| Formula | System | Method | Remark | Result |
|---|---|---|---|---|
| amorphous Ta<sub>2</sub>O<sub>5</sub> film surface with an areal OH density of 4.7/nm² | reaction O-H* + MoCl5 → O-MoCl4* + HCl, slab cell with a surface area of 1.27 nm² | r2SCAN+rVV10 | one patch of a glass that a learned potential made; other bonds change too; the slab has a lower form | Mo-O distance of the bond formed in the reaction, in the product geometry 1.71 angstrom |
| silanol-terminated SiO<sub>2</sub>(101) in the α-cristobalite structure, α<sub>OH</sub> = 4.9 OH/nm² (single silanols only) | reaction O-MoCl4* + H2O → O-MoCl3(OH)* + HCl (co-reactant's ligand exchange; following O-H* + MoCl5 → O-MoCl4* + HCl; the grafted Mo is bonded to one O of the surface), lateral cell area of 1.63 nm² | r2SCAN+rVV10 | - | Mo–O distance for the bond formed in the reaction, in the product 1.90 angstrom; H–O distance for the bond formed in the reaction, in the product 0.97 angstrom |
| amorphous WO3 with 4.1 OH per nm² (a model of tungsten's native oxide) | reaction O-H* + MoOCl4 → O-MoOCl3* + HCl, 1.46 nm² cell | r2SCAN+rVV10 | one patch of a glass that a learned potential made | Mo-O distance of the bond formed in the reaction, in the product geometry 2.03 angstrom |
| amorphous HfO<sub>2</sub> film surface with an areal OH density of 6.7/nm² | reaction O-H* + MoOF4 → O-MoOF3* + HF, slab cell with a surface area of 1.19 nm² | r2SCAN+rVV10 | one patch of a glass that a learned potential made | Mo-O distance of the bond formed in the reaction, in the product geometry 1.76 angstrom |